Computed values

MACE-MPA-0 (machine-learned potential) run on barium orthogermanate in P21/m, #11 finished: elastic Debye temperature = 215.3 K
DFT (r2SCAN) run on GaB2P2Sb in P3m1, #156 finished: lattice constant a = 3.600 Å, lattice constant c = 8.908 Å
rev-vdW-DF2 run on Nb3CrAl2C2 in P3m1, Sn substituting for Al (15-fold site), 1 in 8 (remark: doubtful: it includes the strain energy of another functional's geometry) finished: substitution energy = 0.71 eV
DFT (r2SCAN) run on Al3In4N7 in I-4m2, #119, lead-for-indium substitution (site 1 of 2), 12.5% Pb doping finished: computed widest gap near the Fermi level = 0.633 eV, computed gap between filled and empty levels = 0.000 eV
N12-SX run on Hf3CdMg2N6 in P31m, #157 finished: mean electron effective mass = 0.72 electron masses
HISS run on LaRhNiGa2 in P4/nmm, (100) surface, 6.4 Å film (remark: doubtful) finished: density of states within about 0.2 eV of the Fermi level = 0.490 states/eV per atom
DFT (PBEsol) run on ordered Ba0.25Sr0.75O2 in Immm, #71 finished: hole mass (harmonic mean over directions) = 2.458 m_e, highest zone-centre vibration of the computed cell = 934.5 cm⁻¹
N12 run on TaCo4Ag in F-43m, neutral Ag-on-Ta antisite, 24-atom cell finished: density of states within about 0.4 eV of the Fermi level = 1.346 states/eV per atom, spin polarisation near the Fermi level = -53.38 %, net spin moment of the cell = 17.75 μB, largest spin moment on one atom = 1.246 μB
DFT (PBEsol) run on Zr2ScMg in P4mm, #99, (110) surface, slab thickness = 8.9 Å finished: surface energy = 1.41 J/m²
rVV10 run on V3Au2 in I4/mmm, neutral Au vacancy, 25-atom cell finished: density of states within about 0.4 eV of the Fermi level = 0.903 states/eV per atom
DFT (r2SCAN) run on sodium triniobate in Ibam, #72, tungsten-for-niobium substitution (8-fold site), 1 of 6 replaced finished: net spin moment of the cell = 1 μB, largest spin moment on one atom = 0.474 μB
BLYP run on RhNb4Ti4 in I4/mmm, #139, neutral titanium monovacancy, 27-atom cell, chemical potentials of the pure elements (remark: doubtful: it includes the strain energy of another functional's geometry) finished: formation energy = 1.82 eV
OFR2 run on hexagonal lithium peroxide in P63/mmc, #194, chromium-for-lithium substitution (site 1 of 2), 1 of 36 replaced finished: net spin moment of the cell = 2.999 μB, largest spin moment on one atom = 1.641 μB
DFT (PBEsol) run on IrV3Zr2 in P63/mmc, #194 (remark: without LO-TO splitting) finished: highest zone-center phonon frequency = 338 cm⁻¹
hybrid DFT (HSE06) run on Au4In3Sn3Sb2 in Cm finished: density of states within about 0.4 eV of the Fermi level = 0.342 states/eV per atom
DFT (r2SCAN) run on NiRhNb in Amm2, #38, (010) surface, slab thickness = 7.2 Å finished: mean distance to the nearest neighbour = 2.498 Å, distance between the film's outermost nuclei = 5.347 Å, shortest distance between two atoms = 2.464 Å
optB86b-vdW run on TaMn2Si in Fm-3m, (110) surface, 8.2 Å film finished: work function = 4.72 eV
DFT (PBEsol) run on SrMgPd4Sn2 in R-3m, (11-20) surface, 6.8 Å film (remark: doubtful) finished: density of states within about 0.2 eV of the Fermi level = 0.459 states/eV per atom
DFT (PBEsol) run on In6Y in P4/nbm, #125 finished: volume = 25.6 Å³ per atom
DFT-LDA run on Cs2NiH4 in I4/mmm, (100) surface, 15.2 Å film finished: ionization potential = 3.25 eV
DFT (r2SCAN) run on InAl4AsSb4 in R3m, neutral Sb vacancy (site 2 of 4), 70-atom cell finished: mean outward shift of the defect site's first shell of neighbours = -0.728 Å, largest shift of a host atom = 3.075 Å
DFT (r2SCAN) run on SnSb11 in P3m1, neutral Sb interstitial, 48-atom cell, Sb-rich finished: formation energy = 2.56 eV
DFT (r2SCAN) run on Ga3BN3P in P3m1, neutral Ga vacancy (site 3 of 3), 32-atom cell (remark: doubtful: the moment doesn't fit the electron count, so bands are partly filled on this k-mesh) finished: net spin moment of the cell = 2 μB, largest spin moment on one atom = 0.507 μB
DFT (PBEsol) run on ZnBF5 in C2/c, #15, silver-for-zinc substitution, 1 of 4 replaced finished: net spin moment of the cell = 1 μB, largest spin moment on one atom = 0.550 μB
PBEsol+DMFT run on TiZrAs in I4/mmm, #139, (100) surface, slab thickness = 3.7 Å finished: largest lasting moment of a d shell in the paramagnet = 0.661 μB, largest instantaneous moment of a d shell = 1.767 μB, mass enhancement of the quasiparticles = 1.263
hybrid DFT (HSE06) run on AgNiPt2 in R-3m, #166, (11-20) surface, slab thickness = 5.5 Å finished: work function = 4.57 eV
DFT (PBEsol) run on Ir2CuAl4 in R-3m, neutral Al vacancy (10-fold site), 49-atom cell finished: density of states within about 0.4 eV of the Fermi level = 0.255 states/eV per atom
DFT (r2SCAN) run on ordered Mg0.5Zn0.5S in P3m1, #156, (11-20) surface, slab thickness = 7.8 Å finished: computed smallest direct gap = 3.571 eV
TASK run on Ca3NSb in P63/mmc, #194 finished: computed widest gap near the Fermi level = 1.847 eV, computed gap between filled and empty levels = 1.847 eV
hybrid DFT (HSE06) run on ordered K1.5Na1.5Sb in Cm, #8 finished: computed band gap = 0.97 eV
vdW-DF2 run on SnPb2STe2 in P-3m1, #164, (11-20) surface, slab thickness = 6.6 Å (remark: doubtful: it includes the strain energy of another functional's geometry) finished: surface energy = 0.48 J/m²
DFT (PBEsol) run on In3Al2P4As in Imm2 finished: volume = 23.8 Å³ per atom